tetragonal copper indium aluminum sulfide (Cu<sub>2</sub>InAlS<sub>4</sub>) in I-4 was studied in HSE, where its volume per atom equals 20.1 Å^3/atom.

Within r²SCAN, monoclinic tin telluride (Sn<sub>2</sub>Te<sub>5</sub>) in C2/m is found to have a volume per atom of 32.2 Å^3/atom.

RuIn32As7P24 in P1 was studied in r²SCAN+rVV10, where its volume per atom equals 25.8 Å^3/atom.

hexagonal Ge<sub>2</sub>Sb<sub>2</sub>Te<sub>5</sub> was studied in r²SCAN+rVV10, where its volume per atom equals 30.2 Å^3/atom.